## PbMo6O12 (space group R-3), temperature: 300, mass of: Pb, mass: 20.0
Boltzmann equation in r2SCAN, with Pb's mass set to 20 results
κl,avg (300 K, BTE, r2SCAN, mass of one element modified): 4.41 W/(m K)
maximum directional κL at 300 K from the r2SCAN phonon Boltzmann transport equation with one element's mass modified: 4.62 W/(m K)
smallest principal component of the lattice thermal conductivity tensor at 300 K from the Boltzmann transport equation with r²SCAN and a modified mass for one element: 4.30 W/(m K)
r2SCAN-BTE phonon thermal conductivity anisotropy factor (highest/lowest direction) at 300 K after changing the atomic mass of one element: 1.07
mean phonon thermal conductivity of the isotopically pure crystal at 300 K from the Boltzmann transport equation in r2SCAN, with the mass of one element altered: 4.44 W/(m K)
mean phonon Γ/ω at 300 K (r2SCAN BTE, atomic mass of one species altered): 2.76 %

## zincblende GeSi, temperature: 300, mass of: Si, mass: 72.6
Boltzmann equation in r2SCAN, with Si's mass set to 72.6 results
κl,avg (300 K, BTE, r2SCAN, mass of one element modified): 79.43 W/(m K)
maximum directional κL at 300 K from the r2SCAN phonon Boltzmann transport equation with one element's mass modified: 79.43 W/(m K)
smallest principal component of the lattice thermal conductivity tensor at 300 K from the Boltzmann transport equation with r²SCAN and a modified mass for one element: 79.43 W/(m K)
r2SCAN-BTE phonon thermal conductivity anisotropy factor (highest/lowest direction) at 300 K after changing the atomic mass of one element: 1.00
mean phonon thermal conductivity of the isotopically pure crystal at 300 K from the Boltzmann transport equation in r2SCAN, with the mass of one element altered: 88.36 W/(m K)
mean phonon Γ/ω at 300 K (r2SCAN BTE, atomic mass of one species altered): 0.32 %

## alpha-magnesium hydride, temperature: 300, mass of: H, mass: 5.3
Boltzmann equation in r2SCAN, with H's mass set to 5.3 results
κl,avg (300 K, BTE, r2SCAN, mass of one element modified): 17.42 W/(m K)
maximum directional κL at 300 K from the r2SCAN phonon Boltzmann transport equation with one element's mass modified: 23.90 W/(m K)
smallest principal component of the lattice thermal conductivity tensor at 300 K from the Boltzmann transport equation with r²SCAN and a modified mass for one element: 14.18 W/(m K)
r2SCAN-BTE phonon thermal conductivity anisotropy factor (highest/lowest direction) at 300 K after changing the atomic mass of one element: 1.68
mean phonon thermal conductivity of the isotopically pure crystal at 300 K from the Boltzmann transport equation in r2SCAN, with the mass of one element altered: 18.05 W/(m K)
mean phonon Γ/ω at 300 K (r2SCAN BTE, atomic mass of one species altered): 1.61 %

## GaAlO3 (space group P6_3/mmc), temperature: 300, grain: 20, mass of: Al, mass: 69.7
Boltzmann equation in r2SCAN, with Al's mass set to 69.7 results
κl,avg (300 K, BTE, r2SCAN, mass of one element modified): 12.99 W/(m K)
maximum directional κL at 300 K from the r2SCAN phonon Boltzmann transport equation with one element's mass modified: 13.40 W/(m K)
smallest principal component of the lattice thermal conductivity tensor at 300 K from the Boltzmann transport equation with r²SCAN and a modified mass for one element: 12.16 W/(m K)
r2SCAN-BTE phonon thermal conductivity anisotropy factor (highest/lowest direction) at 300 K after changing the atomic mass of one element: 1.10
mean phonon thermal conductivity of the isotopically pure crystal at 300 K from the Boltzmann transport equation in r2SCAN, with the mass of one element altered: 13.04 W/(m K)
mean phonon Γ/ω at 300 K (r2SCAN BTE, atomic mass of one species altered): 2.23 %